Computed values

When a C atom (in C3H8N; bonded to 3 H and C) of reacted Zr(NEtMe)4 (split into C9H24N3Zr (on O and Si) and C3H8N (on Si)) on surface of dried amorphous SiO2, with exposed Si atoms under strain and 1.4 free OH per square nanometre (surface coverage 0.69 nm⁻²) is calculated with PBEsol ΔSCF on r2SCAN+rVV10 geometries (remark: not checked against measurements; one small patch, and a learned potential made the glass; the surface is metastable, as it has a lower form; other products may be lower), the core-level C 1s binding-energy shift (relative to C bonded to 3 H and C in gaseous Zr(NEtMe)4) is -0.29 eV. We ran r2SCAN ΔSCF on r2SCAN+rVV10 geometries on a C atom (bonded to 3 H and Si; one of 2 alike) of intact adsorbed SiMe2(NMe2)2 on clean Ru(0001) surface (surface coverage 0.99 nm⁻²) (remark: not checked against measurements; the hole is probably overscreened in this small cell) and found that its core-level C 1s binding-energy shift (relative to C bonded to 3 H and Si in gaseous SiMe2(NMe2)2, after adding the adsorbate-free surface's work function) is -0.02 eV and its final-state (screening) part of the C 1s shift (relative to C bonded to 3 H and Si in gaseous SiMe2(NMe2)2, after adding the adsorbate-free surface's work function) is -2.30 eV.